Simulation summary

PET-OMAD-S+D3(BJ) (machine-learned potential) predicts that trigonal Zn2Ga2S5 (space group #164) has a bulk modulus of 55 GPa.

hybrid DFT (HSE06) gives tetragonal Pt2AuCu (space group #123) a bulk modulus of 197 GPa.

DFT (LDA) predicts that rock-salt YP (space group Fm-3m) has a bulk modulus of 96 GPa.

DFT (r2SCAN) gives cubic HfZr3CN3 (space group #221) a bulk modulus of 263 GPa.

DFT-PBEsol gives cubic RuPtGaAl (space group #216) a bulk modulus of 218 GPa.

DFT-PBEsol gives tetragonal WSi (space group #129) a bulk modulus of 256 GPa.

vdW-DF2 gives Li6SbO5I (space group F-43m) a bulk modulus of 51 GPa.

DFT-PBEsol gives Tl2SnMg2Te4 (space group C2/m) a bulk modulus of 25 GPa.

PET-OMAD-S (machine-learned potential) gives rhombohedral Cd3HgSeTe3 (space group #160) a bulk modulus of 42 GPa.

PET-OMat-S (machine-learned potential) gives Mg3Hg5S5Te3 (space group P3m1) a bulk modulus of 42 GPa.

rVV10 gives PdTa2S4Se2 (space group C2/m) a bulk modulus of 45 GPa.

MACE-MPA-0 (machine-learned potential) gives BaSr3ZnAu (space group Pmm2) a bulk modulus of 21 GPa.